First-principles data

| Crystal | Space group | Functional | Result |
|---|---|---|---|
| tetragonal Co2CrSi (cobalt chromium silicide) | I4/mmm | PBE | formation energy -0.31 eV per atom |
| orthorhombic F5Fe2NaO | Pmc21 | r²SCAN+U | formation energy -2.52 eV per atom |
| NaCu2Mo2Cl9 | P-6 | r2SCAN | formation energy -1.14 eV per atom |
| triclinic KPt4P (potassium platinum phosphide) | P-1 | r2SCAN | formation energy -0.30 eV per atom |
| monoclinic iron dioxide | C2 | r²SCAN+U | calculated band gap 0.46 eV |
| Ge2P2S6 | P21/c | r²SCAN+D4 | density 2.99 g/cm³; energy above competing phases 27 meV/atom |
| rhombohedral B2H4Sc3 | R-3m | PBE | calculated band gap 0.00 eV |
| rhombohedral BN3U4 | R-3m | r2SCAN | formation energy -1.02 eV per atom |